dehydrated amorphous SiO2 with 1.4 free OH groups per nm² and strained, exposed Si atoms, reaction MoO2Cl2 → MoO2Cl2* (in which the surface's O-Si bond parts) at a full inhibitor layer of butanethiol (bound by BuSH → C4H9S* + H*; 0.7 per nm²), 1.45 nm² cell, gas at 10 Pa
functional: transition-state theory on ωB97M-V//r2SCAN+rVV10
remark: not checked against measurements; an unconfirmed saddle; one patch of a glass that a learned potential made; the slab has a lower form; with estimated vibrations
Arrhenius activation energy of the reaction from the adsorbed state (400 °C): 0.23 eV
log10 of the rate constant of the reaction from the adsorbed state in s⁻¹ (400 °C): 10.1
log10 of the reverse rate constant in s⁻¹ (400 °C): 6.0
log10 of the forward rate per site in s⁻¹, ignoring the reverse reaction (400 °C): 2.2

amorphous Si3N4 with 4.3×10¹⁴ cm⁻² NH2 and 4.3×10¹⁴ cm⁻² NH, reaction NH2* + OctPO3H2 → C8H18O3P* + NH3 (OctPO3H2 = octylphosphonic acid), 2.33 nm² cell, gas at 10 Pa
functional: transition-state theory on optB88-vdW//r2SCAN+rVV10
remark: r2SCAN+rVV10 missed its lab check on sticking probabilities; its edge-sharing tetrahedra may be unusually reactive; one patch of a glass that a learned potential made; the slab has a lower form; with estimated vibrations
Arrhenius activation energy of the reaction from the adsorbed state (250 °C): 0.69 eV
log10 of the rate constant of the reaction from the adsorbed state in s⁻¹ (250 °C): 7.2
log10 of the reaction probability per collision (250 °C): 0.0

bare amorphous Al2O3 substrate, reaction aniline → NHPh* + H* (by N-H scission), 1.11 nm² cell, gas at 10 Pa
functional: transition-state theory on rev-vdW-DF2//r2SCAN+rVV10
remark: this method missed its lab check on sticking probabilities; one patch of a glass that a learned potential made
Arrhenius activation energy of the reaction from the adsorbed state (250 °C): 0.72 eV
log10 of the rate constant of the reaction from the adsorbed state in s⁻¹ (250 °C): 6.3
log10 of the reverse rate constant in s⁻¹ (250 °C): 6.1
log10 of the forward rate per site in s⁻¹, ignoring the reverse reaction (250 °C): 4.4

bare W(110), reaction HfCl4 → HfCl3* + Cl* at a full inhibitor layer of 1,2,4-triazole (bound by triazole → C2H3N3*; 2.7 per nm²), 1.48 nm² cell, gas at 10 Pa
functional: transition-state theory on rev-vdW-DF2//r2SCAN+rVV10
remark: not checked against measurements; with estimated vibrations
Arrhenius activation energy of the reaction from the adsorbed state (250 °C): 0.09 eV
log10 of the rate constant of the reaction from the adsorbed state in s⁻¹ (250 °C): 12.2
log10 of the reverse rate constant in s⁻¹ (250 °C): 8.3
log10 of the forward rate per site in s⁻¹, ignoring the reverse reaction (250 °C): 4.1

bare Ru(0001), reaction RuCp2 → C10H9Ru* + H* (by C-H scission; RuCp2 = bis(cyclopentadienyl)ruthenium) at a full inhibitor layer of butanethiol (bound by BuSH → C4H9S* + ½ H2; 5.7 per nm²), less one molecule per cell,, 1.57 nm² cell, gas at 10 Pa
functional: transition-state theory on r2SCAN+rVV10
remark: not checked against measurements; an unconfirmed saddle; with estimated vibrations
Arrhenius activation energy of the reaction from the adsorbed state (250 °C): 0.98 eV
log10 of the prefactor of the reaction from the adsorbed state in s⁻¹ (250 °C): 12.1
log10 of the rate constant of the reaction from the adsorbed state in s⁻¹ (250 °C): 2.6
log10 of the reverse rate constant in s⁻¹ (250 °C): 8.1
log10 of the reaction probability per collision (250 °C): -9.3